Calculations on a Zn atom (bonded to 5 O; to 4 O without the defect; 2.99 Å from the defect) at an O vacancy (charge +2; the missing O was bonded to 1 In, 1 Ga and 1 Zn; nearest metals Zn at 2.4 Å, In at 2.5 Å, Ga at 2.7 Å, Zn at 3.0 Å and In at 3.2 Å) in amorphous InGaZnO₄ with a low mass density of 5.53 g cm⁻³ with DFT (r2SCAN) (remark: not checked against measurements; a learned potential made the glass; without the cell's charged background, about 0.2 eV higher per unit of positive charge; with the core hole its sign may differ) yield an initial-state Zn 1s binding-energy shift (relative to its element's mean in the defect-free film) of -0.28 eV and an initial-state Zn 1s binding-energy shift (relative to the same atom without the defect) of -0.36 eV. With DFT (r2SCAN), we obtain for a Zn atom (bonded to 4 O; 3.73 Å from the defect) at an O vacancy holding one H (charge +1; as H on metal; the missing O was bonded to 4 Zn; nearest metals Zn at 1.7 Å, Zn at 2.1 Å, Zn at 2.8 Å, Zn at 3.2 Å and Zn at 3.6 Å) in non-crystalline Ga-Zn oxide of metal composition Ga:Zn = 1:5 (remark: not checked against measurements; a learned potential made the glass; includes a lasting rearrangement of the glass; without the cell's charged background, about 0.2 eV higher per unit of positive charge; with the core hole its sign may differ) an initial-state Zn 1s binding-energy shift (relative to its element's mean in the defect-free film) of -0.26 eV and an initial-state Zn 1s binding-energy shift (relative to the same atom without the defect) of -0.28 eV. Calculations on a Zn atom (bonded to 4 O; 2.48 Å from the defect) at an O vacancy (charge 0; the missing O was bonded to 1 In, 1 Ga and 1 Zn; nearest metals Ga at 1.4 Å, In at 1.8 Å, Zn at 2.5 Å, In at 3.5 Å and In at 3.5 Å) in amorphous In-Ga-Zn oxide (In:Ga:Zn = 1:1:4) with DFT (r2SCAN) (remark: not checked against measurements; a learned potential made the glass; with the core hole its sign may differ) yield an initial-state Zn 1s binding-energy shift (relative to its element's mean in the defect-free film) of 0.34 eV and an initial-state Zn 1s binding-energy shift (relative to the same atom without the defect) of 0.41 eV. With DFT (r2SCAN), we obtain for a Zn atom (bonded to 3 O; to 4 O without the defect; 1.61 Å from the defect) at an O vacancy (charge 0; the missing O was bonded to 1 In and 3 Zn; nearest metals Zn at 1.6 Å, Zn at 1.8 Å, In at 1.9 Å, Zn at 3.1 Å and Zn at 3.2 Å) in non-crystalline In-Zn oxide of metal composition In:Zn = 1:3 (remark: not checked against measurements; a learned potential made the glass; it may ionize in a larger cell; with the core hole its sign may differ) an initial-state Zn 1s binding-energy shift (relative to its element's mean in the defect-free film) of 1.00 eV and an initial-state Zn 1s binding-energy shift (relative to the same atom without the defect) of 0.72 eV. Calculations on a Zn atom (neighbours O at 1.96, 2.02 and 2.08 Å; H at 1.68 Å; nearest metal Zn at 2.79 Å; 1.68 Å from the defect) at an O vacancy holding one H (charge +1; as H on metal; the missing O was bonded to 4 In and 1 Zn; nearest metals Zn at 1.9 Å, In at 2.4 Å, In at 2.6 Å, In at 2.8 Å and In at 2.8 Å) in non-crystalline In-Zn oxide of metal composition In:Zn = 5:1 with DFT (r2SCAN) (remark: not checked against measurements; a learned potential made the glass; without the cell's charged background, about 0.2 eV higher per unit of positive charge; with the core hole its sign may differ) yield an initial-state Zn 1s binding-energy shift (relative to its element's mean in the defect-free film) of 0.88 eV and an initial-state Zn 1s binding-energy shift (relative to the same atom without the defect) of 0.95 eV. With DFT (r2SCAN), we obtain for a Zn atom (bonded to 4 O; 3.86 Å from the defect) at an O vacancy holding one H (charge +1; as H on metal; the missing O was bonded to 3 In and 1 Zn; nearest metals In at 1.9 Å, Zn at 2.0 Å, In at 2.5 Å, In at 3.1 Å and Zn at 3.5 Å) in a-In–Ga–Zn–O with cation ratio In:Ga:Zn = 4:2:3 (remark: not checked against measurements; a learned potential made the glass; without the cell's charged background, about 0.2 eV higher per unit of positive charge; with the core hole its sign may differ) an initial-state Zn 1s binding-energy shift (relative to its element's mean in the defect-free film) of 0.28 eV and an initial-state Zn 1s binding-energy shift (relative to the same atom without the defect) of -0.08 eV. With DFT (r2SCAN), we obtain for a Zn atom (bonded to 4 O; 3.33 Å from the defect) at an O vacancy holding two H (charge +2; as one H on metal and a hydroxyl; the missing O was bonded to 1 In, 1 Ga and 1 Zn; nearest metals Zn at 1.7 Å, Ga at 2.0 Å, In at 2.8 Å, Zn at 3.3 Å and Zn at 3.3 Å) in amorphous In-Ga-Zn oxide (In:Ga:Zn = 5:1:6) (remark: not checked against measurements; a learned potential made the glass; without the cell's charged background, about 0.2 eV higher per unit of positive charge; with the core hole its sign may differ) an initial-state Zn 1s binding-energy shift (relative to its element's mean in the defect-free film) of -0.14 eV and an initial-state Zn 1s binding-energy shift (relative to the same atom without the defect) of -0.25 eV. Calculations on a Zn atom (bonded to 4 O; 3.95 Å from the defect) at interstitial H (charge +1; as a hydroxyl; nearest metals Zn at 2.6 Å, In at 2.6 Å, In at 2.8 Å, Zn at 2.8 Å and Ga at 3.0 Å) in amorphous In-Ga-Zn oxide (In:Ga:Zn = 1:1:2) with DFT (r2SCAN) (remark: not checked against measurements; a learned potential made the glass; without the cell's charged background, about 0.2 eV higher per unit of positive charge; with the core hole its sign may differ) yield an initial-state Zn 1s binding-energy shift (relative to its element's mean in the defect-free film) of -0.24 eV and an initial-state Zn 1s binding-energy shift (relative to the same atom without the defect) of -0.28 eV. With DFT (r2SCAN), we obtain for a Zn atom (bonded to 3 O and 1 H; to 4 O without the defect; 1.73 Å from the defect) at an O vacancy holding one H (charge -1; as H on metal; the missing O was bonded to 1 In and 3 Zn; nearest metals Zn at 1.8 Å, Zn at 2.2 Å, In at 2.3 Å, Zn at 2.5 Å and Zn at 3.1 Å) in amorphous In-Zn oxide (In:Zn = 1:5) (remark: not checked against measurements; a learned potential made the glass; it may ionize in a larger cell; metals trap two of the electrons, and in HSE06 such forms are almost never as stable as charge +1; without the cell's charged background, about 0.2 eV higher per unit of positive charge; with the core hole its sign may differ) an initial-state Zn 1s binding-energy shift (relative to its element's mean in the defect-free film) of 0.55 eV and an initial-state Zn 1s binding-energy shift (relative to the same atom without the defect) of 0.81 eV. With DFT (r2SCAN), we obtain for a Zn atom (bonded to 4 O; 2.59 Å from the defect) at interstitial H (charge -1; as a hydroxyl; nearest metals Zn at 2.6 Å, In at 2.7 Å, In at 2.7 Å, In at 2.8 Å and Zn at 3.0 Å) in a-In–Ga–Zn–O with cation ratio In:Ga:Zn = 2:1:2 (remark: not checked against measurements; a learned potential made the glass; metals trap two of the electrons, and in HSE06 such forms are almost never as stable as charge +1; includes a lasting rearrangement of the glass; without the cell's charged background, about 0.2 eV higher per unit of positive charge; with the core hole its sign may differ) an initial-state Zn 1s binding-energy shift (relative to its element's mean in the defect-free film) of -0.54 eV and an initial-state Zn 1s binding-energy shift (relative to the same atom without the defect) of 0.02 eV. With DFT (r2SCAN), we obtain for a Zn atom (bonded to 4 O; 3.92 Å from the defect) at an O vacancy holding two H (charge 0; as two H on metals; the missing O was bonded to 4 In; nearest metals In at 2.3 Å, In at 2.6 Å, In at 2.6 Å, In at 2.8 Å and Zn at 3.0 Å) in non-crystalline In-Zn oxide of metal composition In:Zn = 1:2 (remark: not checked against measurements; a learned potential made the glass; with the core hole its sign may differ) an initial-state Zn 1s binding-energy shift (relative to its element's mean in the defect-free film) of 0.04 eV and an initial-state Zn 1s binding-energy shift (relative to the same atom without the defect) of -0.22 eV. With DFT (r2SCAN), we obtain for a Zn atom (bonded to 4 O; 3.58 Å from the defect) at an O vacancy holding one H (charge -1; as H on metal; the missing O was bonded to 3 In and 1 Zn; nearest metals Zn at 1.7 Å, In at 2.1 Å, In at 2.4 Å, In at 2.5 Å and In at 3.5 Å) in a-In–Ga–Zn–O with cation ratio In:Ga:Zn = 3:1:2 (remark: not checked against measurements; a learned potential made the glass; it may ionize in a larger cell; metals trap two of the electrons, and in HSE06 such forms are almost never as stable as charge +1; without the cell's charged background, about 0.2 eV higher per unit of positive charge; with the core hole its sign may differ) an initial-state Zn 1s binding-energy shift (relative to its element's mean in the defect-free film) of 0.32 eV and an initial-state Zn 1s binding-energy shift (relative to the same atom without the defect) of -0.10 eV. Calculations on a Zn atom (bonded to 4 O; 3.77 Å from the defect) at interstitial H (charge -1; as H on metal; nearest metals Zn at 1.8 Å, In at 1.9 Å, Zn at 2.8 Å, Ga at 3.0 Å and Zn at 3.2 Å) in a-In–Ga–Zn–O with cation ratio In:Ga:Zn = 1:2:1 with DFT (r2SCAN) (remark: not checked against measurements; a learned potential made the glass; usually not the lowest form at this charge; includes a lasting rearrangement of the glass; without the cell's charged background, about 0.2 eV higher per unit of positive charge; with the core hole its sign may differ) yield an initial-state Zn 1s binding-energy shift (relative to its element's mean in the defect-free film) of -0.18 eV and an initial-state Zn 1s binding-energy shift (relative to the same atom without the defect) of -0.19 eV. Calculations on a Zn atom (bonded to 5 O; to 4 O without the defect; 2.29 Å from the defect) at interstitial H (charge -1; as a hydroxyl; nearest metals Zn at 2.1 Å, Zn at 2.3 Å, Ga at 2.3 Å, In at 2.7 Å and In at 3.0 Å) in a-In–Ga–Zn–O with cation ratio In:Ga:Zn = 2:1:1 with DFT (r2SCAN) (remark: not checked against measurements; a learned potential made the glass; it may ionize in a larger cell; metals trap two of the electrons, and in HSE06 such forms are almost never as stable as charge +1; without the cell's charged background, about 0.2 eV higher per unit of positive charge; with the core hole its sign may differ) yield an initial-state Zn 1s binding-energy shift (relative to its element's mean in the defect-free film) of -0.13 eV and an initial-state Zn 1s binding-energy shift (relative to the same atom without the defect) of -0.49 eV. With DFT (r2SCAN), we obtain for a Zn atom (bonded to 4 O; 3.49 Å from the defect) at an O vacancy holding two H (charge +2; as one H on metal and a hydroxyl; the missing O was bonded to 1 In, 1 Ga and 2 Zn; nearest metals Ga at 1.9 Å, Zn at 2.0 Å, Zn at 2.2 Å, In at 3.1 Å and Ga at 3.5 Å) in amorphous In-Ga-Zn oxide (In:Ga:Zn = 1:3:6) (remark: not checked against measurements; a learned potential made the glass; without the cell's charged background, about 0.2 eV higher per unit of positive charge; with the core hole its sign may differ) an initial-state Zn 1s binding-energy shift (relative to its element's mean in the defect-free film) of 0.12 eV and an initial-state Zn 1s binding-energy shift (relative to the same atom without the defect) of 0.02 eV. With DFT (r2SCAN), we obtain for a Zn atom (bonded to 4 O; 2.56 Å from the defect) at an O vacancy holding two H (charge +2; as one H on metal and a hydroxyl; the missing O was bonded to 1 In and 3 Zn; nearest metals In at 2.0 Å, Zn at 2.1 Å, Zn at 2.3 Å, Zn at 2.8 Å and Zn at 3.1 Å) in amorphous In-Ga-Zn oxide (In:Ga:Zn = 3:1:1) (remark: not checked against measurements; a learned potential made the glass; without the cell's charged background, about 0.2 eV higher per unit of positive charge; with the core hole its sign may differ) an initial-state Zn 1s binding-energy shift (relative to its element's mean in the defect-free film) of 0.34 eV and an initial-state Zn 1s binding-energy shift (relative to the same atom without the defect) of 0.37 eV. With DFT (r2SCAN), we obtain for a Zn atom (bonded to 3 O; to 4 O without the defect; 3.40 Å from the defect) at interstitial H (charge -1; as a hydroxyl; nearest metals In at 2.5 Å, In at 2.6 Å, In at 2.6 Å, In at 2.7 Å and Zn at 3.4 Å) in a-In–Ga–Zn–O with cation ratio In:Ga:Zn = 5:1:3 (remark: not checked against measurements; a learned potential made the glass; it may ionize in a larger cell; metals trap two of the electrons, and in HSE06 such forms are almost never as stable as charge +1; includes a lasting rearrangement of the glass; without the cell's charged background, about 0.2 eV higher per unit of positive charge; with the core hole its sign may differ) an initial-state Zn 1s binding-energy shift (relative to its element's mean in the defect-free film) of 0.81 eV and an initial-state Zn 1s binding-energy shift (relative to the same atom without the defect) of 0.62 eV.